According to WC, In5AuSc in P4/mmm, tetragonal (-3% strain along [001], no Poisson relaxation) has an average DOS within approximately ±0.2 eV of the Fermi level of 0.440 states/eV per atom.
According to DFT (PBEsol), InIr2B in Cmcm, orthorhombic (-0.5% axial strain in the [010] direction) (remark: doubtful: the average over energy may be far from the value at the Fermi level itself, and can even change the other way) has an average DOS within approximately ±0.2 eV of the Fermi level of 0.312 states/eV per atom.
According to DFT (r2SCAN), Ni5PtFeMn in Amm2, orthorhombic (at the lattice parameters of MnFeCoNi5) has an average DOS within approximately ±0.2 eV of the Fermi level of 0.435 states/eV per atom, a spin polarization near EF of -37.64 %, a G_VRH of 123.1 GPa, a Young's modulus (Voigt–Reuss–Hill average) of 320.7 GPa, a highest spin moment of any atom of 3.613 μ_B and a Voigt-Reuss-Hill Poisson ratio ν_VRH of 0.303.
According to DFT (PBEsol), CrTa2 in I4/mmm, tetragonal has an average DOS within approximately ±0.2 eV of the Fermi level of 1.139 states/eV per atom, an average Fermi velocity of 3.920 10⁵ m/s, a G_VRH of 46.40 GPa, a Young's modulus (Voigt–Reuss–Hill average) of 130.2 GPa, an elastic modulus C11 of 347.1 GPa and an elastic modulus C12 of 155.9 GPa.
At the DFT (PBEsol) level, SnTi4SiC2 in P-6m2, hexagonal (+1% strain along [11-20], no Poisson relaxation) shows an average DOS within approximately ±0.2 eV of the Fermi level of 0.404 states/eV per atom, an energy relative to the unstrained structure of 1.163 meV/atom and a uniaxial stress (tension positive) of 2.836 GPa.
At the DFT (LDA) level, Co3TaSi5 in Imm2, orthorhombic shows an average DOS within approximately ±0.2 eV of the Fermi level of 0.407 states/eV per atom.
At the DFT (PBEsol) level, AlInPSb in P3m1, trigonal shows an average DOS within approximately ±0.2 eV of the Fermi level of 0.094 states/eV per atom, a G_VRH of 25.63 GPa, a Young's modulus (Voigt–Reuss–Hill average) of 66.73 GPa, an elastic modulus C11 of 88.99 GPa, an elastic modulus C12 of 40.26 GPa and an elastic modulus C13 of 32.28 GPa.
At the DFT (LDA) level, TiCuBaH6 in F-43m, cubic shows an average DOS within approximately ±0.2 eV of the Fermi level of 0.808 states/eV per atom, a spin polarization near EF of 93.75 % and a highest spin moment of any atom of 0.816 μ_B.